Simulation summary

Compound  Symmetry  Functional  Remark  Formation energy per atom [eV per atom]
NiPtFe2  Cmmm  MACE-MPA-0 (machine-learned potential)  -  -0.13
ordered CdCl1.5Br0.5  P-6m2  PBEsol+D3(BJ)  -  -0.93
TiMoS2Se2  P3m1  PBE+D3(BJ)  -  -0.98
Hf2ZrO6  P-3m1  r²SCAN  -  -3.81
Au7Ag  Fm-3m  LDA  doubtful: it includes the strain energy of another functional's geometry  0.04
Ti3SiSe8  C2/m  GGA-PBEsol  -  -0.79
ordered Ga0.5Al0.5P  P-4m2  GGA-PBEsol  -  -0.49
ZrHfCo4Si4  Cmmm  PET-OMat-S (machine-learned potential)  -  -0.78
TiW2NbO8  Pmmm  r²SCAN  -  -2.49
TiSi7C8  P3m1  SevenNet-0 (machine-learned potential)  -  -0.28
ordered CuTe0.5Se0.5  P-6m2  GGA-PBEsol  -  -0.02
Sc3YIn2Ga3Sb9  P31m  vdW-DF  doubtful: it includes the strain energy of another functional's geometry  -0.23